Computed values

| Compound | System | Method | Remark | Work of cleaving inside the CoSi2, leaving its interfacial layer attached [J/m²] |
|---|---|---|---|---|
| coincidence interface of Si-terminated CoSi2(111) with Ta-terminated WC-type TaN(0001) | commensurate 7:12 interface supercell, rotated 10.9°, TaN strained -2.2%/-2.2% | RPBE | not checked against measurements; an idealized interface | 2.29 |
| the coincidence interface of Si-terminated CoSi2(111) with Si-terminated 3C-SiC(111) | matched at 9:13 surface cells, rotated by 13.9°, SiC strained by 1.5% and 1.5% | RPBE | not checked against measurements; an idealized interface | 2.41 |
| the coincidence interface of Si-terminated CoSi2(111) with bcc Ta(110) | matched at 5:8 surface cells, rotated by 24.7°, Ta strained by 0.5% and -1.5% | PBEsol | not checked against measurements; an idealized interface | 3.15 |